Computed values

When Mg on Al's site near the interface of amorphous Al2O3 on amorphous InGaZnO4 (0.5 Å into the amorphous Al2O3 from interface 2, at a site bonded to 4 O) is calculated with HISS (remark: one site in one model; involves a charge at which the stack's own anions bond to each other; not converged with the cell's size; the same calculation in HSE06 missed its lab check), the effective U for charge state 0 is -0.29 eV. We ran PW6B95-D3(BJ)//ωB97X-D3(BJ) on the gas-phase ligand exchange WOCl$_{4}$ + HN(CH$_{3}$)$_{2}$ → WO(N(CH$_{3}$)$_{2}$)Cl$_{3}$ + HCl (remark: the same calculation in ωB97M-V missed its lab check on transition metals' reaction enthalpies) and found that its Δ$_{r}$H(298 K) is -22.8 kJ mol⁻¹.